With HSE06 on r²SCAN geometries, we obtain for an O atom (of a hydroxyl; neighbours Zn at 2.03 Å (which has 4 O), Zn at 2.05 Å (4 O), In at 2.15 Å (5 O); H at 0.969 Å; 0.97 Å from the defect) at an O vacancy holding two H (charge +2; as one H on metal and a hydroxyl; the missing O was bonded to 2 Ga and 1 Zn; nearest metals Ga at 1.8 Å, Zn at 2.0 Å, Ga at 2.7 Å, Zn at 3.1 Å and Zn at 3.6 Å) in reduced-density amorphous InGaZnO₄ (ρ = 5.24 g cm⁻³) (remark: such values missed their lab check; a learned potential made the glass) a ¹⁷O quadrupolar coupling constant C_Q of -6.19 MHz and a quadrupole asymmetry parameter η of 0.51.